Simulation summary

Task: estimate the ωB97M(2)//PBE0-D3(BJ) result for the gas-phase reaction Al(NEtMe)3 + H2S → Al(NEtMe)2(SH) + HNEtMe (remark: not checked against measurements; the reactants first form a complex; the barrier from the reactants' complex may be much higher).
Answer: single-step enthalpy barrier at 298 K from separated reactants -10.2 kJ/mol

Task: estimate the rev-vdW-DF2 result for CoCp(CO)2 adsorbed on bare Ru(0001) (molecularly adsorbed at 0.99 per nm²) (remark: the same calculation in r2SCAN+rVV10 missed its lab check; at best metastable, as a reacted form is lower in r2SCAN+rVV10).
Answer: electronic adsorption energy ΔE_ads, exothermic negative -3.41 eV